Q: What does r2SCAN+rVV10 give for the added Pt atom (originally bonded to 3 Pt) carrying 2 Cl and 1 NH3 on Pt(111) with an adatom (surface area of 1.67 nm² per cell) (remark: a state may be metastable; its electronic state is in doubt; r2SCAN+rVV10's magnetism here may be an artefact)?
A: The atoms-in-molecules (AIM) Bader charge of Pt is 0.39 e, the total ligand charge by Bader partitioning is -0.51 e, the displacement of the Pt atom away from the surface is 0.02 Å, the shortest surface bond of the Pt atom is 2.51 Å and the remaining surface coordination of the Pt atom, ligands excluded is 3.

Task: estimate the r2SCAN meta-GGA result for interstitial Pt in diamond cubic Si (Fd-3m) (remark: may be far off, from a poor partition).
Answer: Q_Bader(Pt), q = 0 -1.34 e